Rb2CaHf11N16 (space group P-3m1), gap: HSE06, wavelength: 589, thickness: 500 by r2SCAN with independent particles and HSE06's gap, at 589 nm => refractive index at 589 nm, if that lies below the direct gap 2.67, birefringence at 589 nm, if that lies below the direct gap 0.317
Al2MgS4 (space group No. 82), gap: HSE06, wavelength: 589, thickness: 500 by r2SCAN with independent particles and HSE06's gap, at 589 nm => refractive index at 589 nm, if that lies below the direct gap 2.13, birefringence at 589 nm, if that lies below the direct gap 0.009
Be4LaKN4 (space group No. 125), gap: HSE06, wavelength: 589, thickness: 500 by r2SCAN with independent particles and HSE06's gap, at 589 nm => refractive index at 589 nm, if that lies below the direct gap 2.18, birefringence at 589 nm, if that lies below the direct gap 0.011
Al4CaO7 (space group No. 15), gap: HSE06, wavelength: 589, thickness: 500 by r2SCAN+rVV10 with independent particles and HSE06's gap, at 589 nm => refractive index at 589 nm, if that lies below the direct gap 1.62, birefringence at 589 nm, if that lies below the direct gap 0.022
GaAsO4 (space group No. 113), gap: HSE06, wavelength: 589, thickness: 500 by r2SCAN+rVV10 with independent particles and HSE06's gap, at 589 nm => refractive index at 589 nm, if that lies below the direct gap 2.02, birefringence at 589 nm, if that lies below the direct gap 0.055
C11H9O10 (space group No. 147), gap: G0W0, wavelength: 589, thickness: 500 by r2SCAN with independent particles and G0W0's gap, at 589 nm => refractive index at 589 nm, if that lies below the direct gap 1.45, birefringence at 589 nm, if that lies below the direct gap 0.051